harmonic transition-state theory on r²SCAN+rVV10//rev-vdW-DF2 predicts that Ni(CH2CHCH2)2* → Ni(CH2CHCH2)(CH2CCH2)* + H* on δ-Ni2Si(100) (axes b < a < c), Ni termination, 22.9 Ni per nm² precoverage (surface cell area 1.05 nm²) (remark: the same calculation in rev-vdW-DF2 missed its lab check on clean surfaces' barriers; may include the slab's own magnetism; the program warned about an electronic state; only an estimate, as no saddle converged; may be too fast, as any rise to the separated fragments isn't counted) has a log10 of the reactive sticking probability at 300 °C of 0.0.
PBEsol on r²SCAN geometries predicts that Na at the Ti position in RuTi (Pm-3m) (rich limits from the elemental reference phases or the onset of spontaneous vacancy formation, neglecting secondary compound phases) (remark: not checked against measurements; may not be converged with the cell's size) has a Na impurity formation energy in the Ru-rich limit, referenced to bulk Na of 2.00 eV and a Na impurity formation energy in the Ti-rich limit, referenced to bulk Na of 3.51 eV.
RPBE//rev-vdW-DF2 gives the reaction 6 [AlH(CH3)2]2(g) + 1/2 [ScBr3]2(g) → Al3Sc(s) + 6 Al(CH3)3(g) + 3 Al(CH3)2Br(g) + 6 H2(g) (remark: this method missed its lab check, putting depositions too far uphill) a reaction energy from total electronic energies of 3.18 eV, a Gibbs reaction energy at 200 °C, all gases at 1 bar each of -3.00 eV, a Gibbs reaction energy at 300 °C, all gases at 1 bar each of -4.18 eV and a Gibbs reaction energy at 400 °C, all gases at 1 bar each of -5.36 eV.
r²SCAN+rVV10//rev-vdW-DF2 gives the reaction HCl* → Cl* + H* on Mo(110) precovered with 8.0 Cl per nm² (1.12 nm² cell) (remark: the same calculation in rev-vdW-DF2 missed its lab check on clean surfaces' barriers; an adsorbed state may be short-lived; the layer rearranges into a higher form than its reference, and a lower one may exist; the saddle is mainly another motion than the bond's breaking) an intrinsic activation energy of the surface step, from the adsorbed reactant of 0.49 eV.
RPBE//r²SCAN+rVV10 predicts that the reaction B(C2H5)2* → BC2H5* + H* + C2H4(g) (β-hydride elimination; the group's β H atom goes to a surface Ge atom that is three or more bonds from its site) at the two atoms of one dimer (Ge-B(C2H5)2 and Ge-H) on Ge-terminated Si(001)-(2×1), clean apart from the reaction site, with Ge as the top atomic layer (2.36 nm² surface cell) (remark: not checked against measurements; a spin crossing wasn't calculated; the saddle covers only part of the step) has an activation barrier of 1.97 eV and an overall energy barrier including desorption (largest rise from any state to a later one) of 2.10 eV.
r²SCAN+rVV10//rev-vdW-DF2 gives SiH2CH3 adsorbed on (112)-oriented, Si-terminated tetragonal MoSi2 after predeposition of 16.9 Si atoms per nm² (surface cell area 1.24 nm²) (remark: the same calculation in rev-vdW-DF2 missed its lab check on clean surfaces; the surface itself rearranges; the layer rearranges into a lower form than its reference) a formation energy E_f with respect to gaseous CH4, SiH4 and H2 of -0.82 eV and a change in E_ads with respect to the pristine surface (positive = less strongly bound) of -0.15 eV.
r²SCAN+rVV10 predicts that the reaction N2H4(g) + Cl* → N2H3* + HCl(g) (exchange with a surface group; the molecule's H atom bonds to the surface group's Cl atom, and the rest of the molecule stays on the surface) at a surface Ga atom on otherwise clean GaN(11-20) (with H bonded to a neighboring N, cell area 1.14 nm²) (remark: its k-points omit Γ, so the gap may be too wide) has a pre-reaction HOMO level of the slab relative to E_vac of -6.31 eV, a slab ε_LUMO referenced to the vacuum level (before reaction) of -3.51 eV, a highest occupied level of the slab relative to the vacuum level after the reaction and removal of any gaseous product of -5.23 eV and a vacuum-referenced LUMO level of the slab after the step and desorption of any gaseous product of -2.38 eV.
r²SCAN molecular dynamics gives the recoil ejection of F from the surface of reconstructed bare monoclinic HfO2(001) with O then replaced by 2 F at 5.7 per nm² (single trajectory, topmost F bonded to 1 surface Hf atom and given 8.017 eV of kinetic energy along the outward normal, 1.06 nm² supercell, T = 0 K) (remark: the fragment may still share charge with the slab where its flight was stopped) a kinetic energy of the fluorine atom's motion normal to the surface at 6.17 fs into the trajectory of 6.56 eV, a kinetic energy of the fluorine atom's motion normal to the surface at 13.24 fs into the trajectory of 4.72 eV, a kinetic energy of the fluorine atom's motion normal to the surface at 20.08 fs into the trajectory of 3.58 eV, a kinetic energy of the fluorine atom's motion normal to the surface at 29.55 fs into the trajectory of 2.66 eV, a kinetic energy of the fluorine atom's motion normal to the surface at 40.37 fs into the trajectory of 2.08 eV and a kinetic energy of the fluorine atom's motion normal to the surface at 50.21 fs into the trajectory of 1.85 eV.
ωB97X-D3(BJ) predicts that the RhCl(PF3)2···(CH3)2NNH2 reactant complex on the gas-phase protonolysis pathway to Rh(CH3N(CH3)NH)(PF3)2 + HCl (singlet state) has an entropy relative to the separated reactants at 298 K and 1 bar of -185.4 J/(mol K) and a sum of Hirshfeld charges on the atoms of the first reactant of -0.25 e.
r²SCAN predicts that an O atom (bonded to 2 Ga and 1 Zn; 3.46 Å from the defect) at interstitial H (charge -1; as a hydroxyl; nearest metals Zn at 2.4 Å, Zn at 2.5 Å, Ga at 2.6 Å, Zn at 2.7 Å and Ga at 2.9 Å) in amorphous oxide of Ga and Zn in the atomic ratio 1:1 (remark: such values missed their lab check; a learned potential made the glass; metals trap two of the electrons) has a ¹⁷O quadrupole coupling constant (C_Q) of 5.89 MHz and an EFG tensor asymmetry of 0.38.
collision-limit rate theory on ωB97M-V//ωB97X-D3(BJ) gives the gas-phase ligand-exchange reaction Al(C2H5)Cl2 + Zn(C2H5)2 → Al(C2H5)2Cl + Zn(C2H5)Cl (remark: not checked against measurements; no saddle was found, and the real rate may be far lower) a common logarithm of an upper bound on the high-pressure-limit reaction probability per collision at 100 °C of -0.2, a common logarithm of an upper bound on the high-pressure-limit reaction probability per collision at 200 °C of -0.3, a common logarithm of an upper bound on the high-pressure-limit reaction probability per collision at 300 °C of -0.3 and a common logarithm of an upper bound on the high-pressure-limit reaction probability per collision at 400 °C of -0.4.
HSE predicts that Fe on Ga's site next to Mg on Ga's site in β-Ga2O3 (C2/m) (charge -1, spin 5/2, on the Ga site with 6 O at a mean 2.00 Å and the Ga site with 6 O at a mean 2.00 Å, about C1 symmetry, nucleus: O with 2 Ga at 1.83 to 1.93 Å and 1 Fe at 1.99 Å, 1.99 Å from the atom with the most spin) has a net p-electron spin within the atom's projector augmented-wave sphere of 0.091 electrons.
LAK on r²SCAN geometries gives an O atom (bonded to 2 In, 1 Ga and 1 Zn; 3.89 Å from the defect) at an O vacancy (charge +2; the missing O was bonded to 3 In and 1 Zn; nearest metals In at 2.1 Å, In at 2.4 Å, In at 2.7 Å, Zn at 2.8 Å and Zn at 3.4 Å) in amorphous In-Ga-Zn oxide (In:Ga:Zn = 2:1:3) (remark: such values missed their lab check; a learned potential made the glass; includes a lasting rearrangement of the glass) a ¹⁷O quadrupole coupling constant (C_Q) of 2.32 MHz.
rev-vdW-DF2 predicts that the band of the free N-H stretch of weakly hydrogen-bonded NH2 bonded to Hf and Si (one mode per cell) at the reacting site after the step N-H* + HfCl4 → N-HfCl3* + HCl on NH2-functionalized (101) face of α-cristobalite SiO2 (4.9 groups/nm²) (cell area 1.6 nm²) (remark: not checked against measurements; one of several forms of this termination; the product may have lower forms) has an IR intensity per cell with the field normal to the surface of 9.2 km/mol.
r²SCAN gives Bi at the Y position in cubic yttrium sesquioxide (6-fold O-coordinated Y site, mean distance 2.28 Å, total magnetic moment 1 μB for q = -1 and 0 μB for q = -2, metastable configuration for q = -1) (remark: one charge is never the lowest (negative U); the host also self-traps holes; such energies were too low in their lab check) a vertical transition energy for radiative hole capture, initial charge state -2 of 2.67 eV.
HSE06 on r²SCAN geometries gives an O atom (bonded to 1 In, 1 Ga and 2 Zn; 3.32 Å from the defect) at an O vacancy holding two H (charge +2; as one H on metal and a hydroxyl; the missing O was bonded to 2 In, 1 Ga and 1 Zn; nearest metals Zn at 1.8 Å, Ga at 1.9 Å, In at 2.8 Å, In at 2.8 Å and In at 3.2 Å) in In-Ga-Zn oxide (amorphous, 3:2:1 metal atomic ratio) (remark: such values missed their lab check; a learned potential made the glass; the sign means little, as η is near 1) a ¹⁷O quadrupole coupling constant (C_Q) of -2.01 MHz.
DD-PBE0 on r²SCAN geometries predicts that iridium interstitial in amorphous Si2N2O (charge state 0, averaged over cells) (remark: not checked against measurements; a learned potential made the glass; the guest binds to a flaw of the glass in some cells) has a migration barrier over 10 Å from the lowest-energy site of 3.62 eV.
r²SCAN+rVV10 predicts that a single Pt atom adsorbed at an A-type, square-microfaceted step of Ru(0001) (remark: this method missed its lab check on metal adatoms; the slab's magnetism may be an artefact) has a step-foot adsorption energy, E_ads = E(slab+atom) − E(slab) − E(atom) of -6.716 eV.
r²SCAN+rVV10 gives a Si atom (in C3H9Si; bonded to 3 C, and to O of the surface) of reacted SiMe3Cl (split into C3H9Si (on O) and Cl (on Al)) on bare (1-102) surface of α-Al2O3 (coverage = 0.82/nm2) (remark: other products may be lower) a shortest Si–C bond of 1.85 Å, a longest Si–C bond length of 1.87 Å, a length of the Si-O bond to the substrate of 1.70 Å and a height above the topmost non-hydrogen atom of the adsorbate-free surface of 1.9 Å.
transition-state theory on PBEsol gives a single Ru adatom at a densely packed step edge of Nb(110) (remark: the same calculation in r2SCAN+rVV10 missed its lab check on barriers; the adatom is metastable, as it's lower once it enters or rearranges the surface) a single-path hop rate of a step-attached adatom along the step foot at 25 °C of 47000 s⁻¹, a single-path hop rate of a step-attached adatom along the step foot at 100 °C of 1.6e+06 s⁻¹, a single-path hop rate of a step-attached adatom along the step foot at 250 °C of 8.9e+07 s⁻¹ and a single-path hop rate of a step-attached adatom along the step foot at 400 °C of 8.3e+08 s⁻¹.
r²SCAN + harmonic transition-state theory gives an O vacancy near the interface of amorphous ZrO2 on amorphous Al2O3 (5.2 Å into the amorphous Al2O3 from interface 1, total charge 0, reaction: the O vacancy + H2 → 2 H on its cations) (remark: one path at one site in one model; only H's modes are counted; no tunnelling; not checked against measurements) a factor by which the forward reaction is faster with hydrogen than with deuterium at 125 °C of 2.4, a factor by which the forward reaction is faster with hydrogen than with deuterium at 400 °C of 2.1, a hydrogen-to-deuterium isotope effect on the backward reaction rate at 125 °C of 2.1 and a hydrogen-to-deuterium isotope effect on the backward reaction rate at 400 °C of 1.7.
rev-vdW-DF2 gives CH2CNH on the mixed cobalt/silicon-terminated CoSi2 (110) surface (remark: this method missed its lab check) an energy of adsorption (negative = exothermic) of -2.42 eV and a formation energy E_f with respect to gaseous CH4, NH3 and H2 of 1.88 eV.
ωB97M-V/SMD//B3LYP-D4 with no outer waters gives [NiF(H2O)5]²⁺ in aqueous solution (octahedral, one unpaired electron) an ε_HOMO of -12.024 eV, an E_LUMO (possibly a diffuse state) of -3.520 eV, a gas-to-solution transfer energy (continuum solvent model) of -983.7 kJ/mol and a dipole moment (origin at the center of mass) of 5.82 D.
RPBE//rev-vdW-DF2 gives Br/Al3Ti(110) (adatom, Al-terminated surface, preadsorbed Al(CH3) at 5.7 nm⁻²) (surface cell area 1.4 nm²) (remark: the same calculation in rev-vdW-DF2 missed its lab check on clean surfaces; an adsorbed state may be short-lived; the layer has a lower arrangement that the search missed; the search may have missed a lower arrangement of the layer) an energy of adsorption (negative = exothermic) of -2.67 eV and a change in E_ads with respect to the pristine surface (positive = less strongly bound) of 0.16 eV.